DFT results

Crystal  Symmetry  Theory  States at Fermi level with spin-orbit coupling [per eV per atom]
AuPd3Ba4  Pmm2  r2SCAN  0.42